Calculated properties

GGA-PBEsol predicts that 4-atom W cluster on the clean buckled-dimer Si(100)-p(2×2) surface (most stable configuration found, no reaction with the surface) (remark: the same calculation in r2SCAN+rVV10 missed its lab check; an atom lies within the surface; a much lower form may have been missed; rests on an intact structure that is metastable against reacting with the surface; the flat form isn't level) has a per-atom energy with the bulk metal as zero of 1.77 eV, a mean adsorption energy per atom relative to free atoms (positive = exothermic) of 7.37 eV and a fragmentation energy into adsorbed clusters of 2 and 2 atoms of 2.32 eV.